Computed values

* Si(111) surface capped with one H per outermost atom and then modified by adding HF at an areal density of 1.7 nm⁻², recoil ejection of Si(SiH)F2 from the surface, Si(SiH)F2 with 3 Si-Si bonds to the surface given 24.88 eV of translational energy straight out along the normal, its Si starting 2.98 Å under the highest atom, single run in a 1.15 nm² cell at 0 K: r²SCAN molecular dynamics peak restoring force on the Si(SiH)F2 group 4.99 eV/Å, Si(SiH)F2 height relative to its initial position at maximum force 1.39 Å, ejection angle from the surface normal as the SiF2(SiH) clears the surface 0 deg, E∥ of SiF2(SiH) as it clears the surface 0.00 eV, rotation-vibration kinetic energy of the SiF2(SiH) fragment as it breaks free of the surface 0.64 eV, kinetic energy of the substrate when the SiF2(SiH) group clears the surface 0.23 eV